Simulation summary

tetragonal ordered Zr2.5Ti0.5Zn2(110) slab (P4/mmm), 6.9 Å film; PET-OMAD-S (machine-learned potential); surface energy: 1.65 J/m²
rhombohedral Pt2 Sn5(10-11) slab (R-3m), 11.7 Å film; r²SCAN+SOC (remark: doubtful: it includes the strain energy of another functional's geometry); surface energy: 0.53 J/m²